Simulation summary

Formula  Space group  System  Functional  Calculated band gap Eg [eV]
HfTiC2  P4/mmm, #123  -  PBE  0.0
FeNiSeTe  P-6m2, #187  superlattice with 2/2 periodicity  RPBE  0.0
TiSSe  -  sheet  LDA  0.0
YAuZn  I4mm, #107  -  PBEsol  0.0